Calculated properties

Compound	Case	Theory	Remark	Result
the gas-phase dissociative electron attachment e⁻ + BCl2(O2CH) → BCl(O2CH)⁻ + Cl	-	B2GP-PLYP-D3(BJ)//ωB97X-D3(BJ)	not checked against measurements	0 K thermochemical limit for the reaction 3.18 eV
amorphous In-Ga-Zn oxide (In:Ga:Zn = 3:1:1)	In atom (bonded to 6 O and 1 H; to 7 O without the defect; 2.17 Å from the defect) at interstitial H (charge -1; as H on metal; nearest metals In at 1.8 Å, In at 2.2 Å, Ga at 2.6 Å, In at 2.8 Å and In at 3.4 Å)	r2SCAN	not checked against measurements; a learned potential made the glass; usually not the lowest form at this charge; includes a lasting rearrangement of the glass; without the cell's charged background, about 0.2 eV higher per unit of positive charge; with the core hole its sign may differ	initial-state chemical shift of the In 1s binding energy from its mean in the defect-free film 0.36 eV; initial-state ΔBE(In 1s) vs. the same atom without the defect 0.01 eV